Simulation summary

| compound | space group | method | strongest infrared line [cm-1] | strongest infrared line's intensity [km/mol] | total infrared intensity [km/mol] | highest polar longitudinal frequency [cm-1] |
|---|---|---|---|---|---|---|
| Sn<sub>2</sub>CaBa<sub>3</sub> | Ibam, #72 | r2SCAN | 110 | 198 | 1254 | 170 |
| ZnHgO<sub>2</sub> | R-3m, #166 | r2SCAN | 582 | 1093 | 1962 | 695 |
| AgMgRuF6 | P-31c | r2SCAN and HSE06 | 437 | 941 | 2115 | 574 |
| PoO<sub>2</sub> | Fm-3m, #225 | r2SCAN | 77 | 4729 | 4729 | 519 |
| AgScS<sub>2</sub>O<sub>8</sub> | C2/m, #12 | r2SCAN | 1016 | 2979 | 10472 | 1281 |
| MgNa<sub>2</sub>SiO<sub>4</sub> | Pc, #7 | r2SCAN | 903 | 684 | 3688 | 996 |
| BaHfN2 | P4/nmm | r2SCAN | 398 | 3386 | 5919 | 748 |
| GaS<sub>2</sub> | P-1, #2 | r2SCAN+rVV10 and r2SCAN | 274 | 211 | 684 | 416 |